{"compound": "clean (110) surface of RuAl", "system": "Cl atom (bonded to Nb, and to Ru of the surface; one of 4 alike) of intact adsorbed NbCl5, adsorbate coverage of 1.00 per nm²", "method": "PBEsol ΔSCF on r2SCAN+rVV10 geometries", "remark": "not checked against measurements; at best metastable, as a reacted form is lower", "ΔEB(Cl 2p3/2) + Φ(adsorbate-free surface), relative to the average over 5 Cl bonded to Nb in gaseous NbCl5 [eV]": -2.38}
{"compound": "hydroxylated anatase TiO2(001), with 4.7 terminal OH per nm²", "system": "Cl atom (bonded to 2 F, and to O of the surface) of intact adsorbed ClF3, coverage 0.78 per nm²", "method": "r2SCAN ΔSCF on r2SCAN+rVV10 geometries", "remark": "not checked against measurements; the real surface's full reconstruction is left out; partly dissociated, with a bond stretched by over 18%; less sure, as electrons probably drifted into a level that the hole pulls down; functionals disagree widely", "Cl 2p3/2 CLS relative to Cl coordinated to 3 F in an isolated ClF3 molecule [eV]": -3.96, "screening term in ΔEB(Cl 2p3/2) relative to Cl bound to 3 F in ClF3(g) [eV]": -3.52}
{"compound": "clean Cu(111)", "system": "Cl atom (bonded to In, and to Cu of the surface; one of 3 alike) of intact adsorbed InCl3, adsorbate coverage of 1.14 per nm²", "method": "RPBE ΔSCF on r2SCAN+rVV10 geometries", "remark": "not checked against measurements; at best metastable, as a reacted form is lower", "Cl 2p3/2 binding energy shift relative to Cl bonded to In in gas-phase InCl3 (work function of the adsorbate-free surface added) [eV]": -3.36}
{"compound": "bare Ge(100) in the p(2×2) buckled-dimer reconstruction", "system": "Cl atom (bonded to Al, and to Ge of the surface) of intact adsorbed AlCl3, adsorbate coverage of 0.78 per nm²", "method": "PBEsol ΔSCF on r2SCAN+rVV10 geometries", "remark": "not checked against measurements", "Cl 2p3/2 core-electron binding energy shift (ΔCEBE) relative to Cl bound to Al in an isolated AlCl3 molecule [eV]": -2.50}
{"compound": "clean (100) surface of TiN", "system": "Cl atom (bonded to Ti of the surface) of the adsorbed product of the step SiCl3* → SiCl2* + Cl* (earlier: Si2Cl6 dissociates at its bond to SiCl3; SiCl3 = trichlorosilyl), adsorbate coverage of 0.86 per nm²", "method": "RPBE ΔSCF on r2SCAN+rVV10 geometries", "remark": "not checked against measurements; the program warned about the relaxation's electronic state; the product may have lower forms", "Cl 2p3/2 binding energy shift relative to Cl bonded to Si in gas-phase Si2Cl6 (work function of the adsorbate-free surface added) [eV]": -5.83}
{"compound": "hydroxylated m-ZrO2(-111) slab with 4.5 bridge-bonded OH per nm² of surface", "system": "Cl atom (bonded to Ta) of intact adsorbed TaCl5, adsorbate coverage of 0.75 per nm²", "method": "PBEsol ΔSCF on r2SCAN+rVV10 geometries", "remark": "not checked against measurements; a bond of the surface opens", "EB(Cl 2p3/2) minus mean EB of the 5 Cl bonded to Ta in gaseous TaCl5 [eV]": -3.02}
{"compound": "amorphous InGaZnO4 surface at a coverage of 6.9 OH per nm²", "system": "Cl atom (bonded to Ta; Cl-Ta 2.29 Å; one of 2 alike) of intact adsorbed TaCl5, adsorbate coverage of 0.86 per nm²", "method": "r2SCAN ΔSCF on r2SCAN+rVV10 geometries", "remark": "not checked against measurements; one small patch, and a learned potential made the glass; the surface is metastable, as it has a lower form; at best metastable, as a reacted form is lower; a bond of the surface opens", "EB(Cl 2p3/2) minus mean EB of the 5 Cl bonded to Ta in gaseous TaCl5 [eV]": -2.00, "initial-state contribution to the Cl 2p3/2 core-level shift relative to Cl bonded to Ta in gaseous TaCl5, a mean over 5 such atoms [eV]": -1.12, "final-state component of the Cl 2p3/2 core-level shift (CLS) vs. Cl bonded to Ta in gas-phase TaCl5, mean of 5 such atoms [eV]": -0.88}
{"compound": "clean Rh(111)", "system": "Cl atom (bonded to Si, and to Rh of the surface; one of 3 alike) of intact adsorbed SiHCl3, adsorbate coverage of 1.01 per nm²", "method": "r2SCAN ΔSCF on r2SCAN+rVV10 geometries", "remark": "not checked against measurements; at best metastable, as a reacted form is lower", "Cl 2p3/2 binding energy shift relative to Cl bonded to Si in gas-phase SiHCl3 (work function of the adsorbate-free surface added) [eV]": -0.97, "Cl 2p3/2 BE shift, initial-state part (adsorbate-free surface WF added, reference: Cl bonded to Si in gas-phase SiHCl3) [eV]": 1.47, "electronic relaxation part of the work-function-corrected chlorine 2p3/2 XPS shift vs. Cl attached to Si in SiHCl3 vapour (Φ of the adsorbate-free surface added) [eV]": -2.44}
{"compound": "clean Ni(111)", "system": "Cl atom (in Cl4Mo; bonded to Mo, and to 2 Ni of the surface; one of 2 alike) of the adsorbed product of the step MoCl5 → MoCl4* + Cl*, adsorbate coverage of 1.20 per nm²", "method": "RPBE ΔSCF on r2SCAN+rVV10 geometries", "remark": "not checked against measurements; the product may have lower forms", "Cl 2p3/2 binding energy shift relative to Cl bonded to H in gas-phase HCl (work function of the adsorbate-free surface added) [eV]": -3.93}
{"compound": "low quartz SiO2(10-10) with 7.6 vicinal hydroxyls per nm²", "system": "Cl atom (bonded to Al) of intact adsorbed AlCl3, adsorbate coverage of 0.76 per nm²", "method": "PBEsol ΔSCF on r2SCAN+rVV10 geometries", "remark": "not checked against measurements", "Cl 2p3/2 core-electron binding energy shift (ΔCEBE) relative to Cl bound to Al in an isolated AlCl3 molecule [eV]": -1.67}
{"compound": "hydroxylated monoclinic HfO2(-111), with 2.3 terminal OH and 2.3 bridging OH per nm²", "system": "Cl atom (bonded to Hf of the surface) of reacted WCl6 (split into Cl5W (on Hf and O) and Cl (on Hf)), coverage 0.76 per nm²", "method": "HSE06 ΔSCF on r2SCAN+rVV10 geometries", "remark": "not checked against measurements; other products may be lower", "Cl 2p3/2 core-electron binding energy shift (ΔCEBE) relative to Cl bound to W in an isolated WCl6 molecule [eV]": -3.00}
{"compound": "bare Si(100), with buckled dimers (p(2×2))", "system": "Cl atom (bonded to Mo, and to Si of the surface) of intact adsorbed MoO2Cl2, coverage 0.85 per nm²", "method": "r2SCAN ΔSCF on r2SCAN+rVV10 geometries", "remark": "not checked against measurements; at best metastable, as a reacted form is lower", "Cl 2p3/2 core-electron binding energy shift (ΔCEBE) relative to Cl bound to Mo in an isolated MoO2Cl2 molecule [eV]": -1.75, "initial-state term of ΔEB(Cl 2p3/2) relative to Cl attached to Mo in MoO2Cl2 gas [eV]": 0.53, "Cl 2p3/2 BE shift due to final-state effects, referenced to Cl bound to Mo in MoO2Cl2 vapor [eV]": -2.28}
{"compound": "fluorinated wurtzite ZnO(10-10), with 11.9 F per nm²", "system": "Cl atom (bonded to 3 Zn of the surface) of reacted TiCl4 (split into Cl3Ti (on F, O and Zn) and Cl (on Zn)), coverage 0.75 per nm²", "method": "r2SCAN ΔSCF on r2SCAN+rVV10 geometries", "remark": "not checked against measurements; the surface is metastable, as it has a lower form; other products may be lower", "Cl 2p3/2 core-electron binding energy shift (ΔCEBE) relative to Cl bound to Ti in an isolated TiCl4 molecule [eV]": -0.02, "initial-state term of ΔEB(Cl 2p3/2) relative to Cl attached to Ti in TiCl4 gas [eV]": 1.17, "Cl 2p3/2 BE shift due to final-state effects, referenced to Cl bound to Ti in TiCl4 vapor [eV]": -1.19}
{"compound": "clean (0001) face of Al2O3 in the alpha phase", "system": "Cl atom (bonded to In, and to Al of the surface; one of 3 alike) of intact adsorbed InCl3, adsorbate coverage of 0.73 per nm²", "method": "HSE06 ΔSCF on r2SCAN+rVV10 geometries", "remark": "not checked against measurements", "Cl 2p3/2 core-electron binding energy shift (ΔCEBE) relative to Cl bound to In in an isolated InCl3 molecule [eV]": -0.68}
{"compound": "bare zinc-blende ZnS(110)", "system": "Cl atom (bonded to 3 Zn of the surface) of reacted SiCl4 (split into Cl3Si (on S and Zn) and Cl (on Zn)), coverage 0.82 per nm²", "method": "r2SCAN ΔSCF on r2SCAN+rVV10 geometries", "remark": "not checked against measurements; other products may be lower", "Cl 2p3/2 core-electron binding energy shift (ΔCEBE) relative to Cl bound to Si in an isolated SiCl4 molecule [eV]": -2.00, "initial-state term of ΔEB(Cl 2p3/2) relative to Cl attached to Si in SiCl4 gas [eV]": 0.11, "Cl 2p3/2 BE shift due to final-state effects, referenced to Cl bound to Si in SiCl4 vapor [eV]": -2.11}
{"compound": "Ir(111) with a quarter monolayer of O adsorbed at fcc hollows in a (2×2) pattern", "system": "Cl atom (in C2H6ClSi; bonded to Si, and to Ir of the surface) of reacted SiMe2Cl2 (split into C2H6ClSi (on Ir and O) and Cl (on Ir)), adsorbate coverage of 0.98 per nm²", "method": "PBEsol ΔSCF on r2SCAN+rVV10 geometries", "remark": "not checked against measurements; other products may be lower", "core-level Cl 2p3/2 binding-energy shift (relative to Cl bonded to Si in gaseous SiMe2Cl2, after adding the adsorbate-free surface's work function) [eV]": -1.04}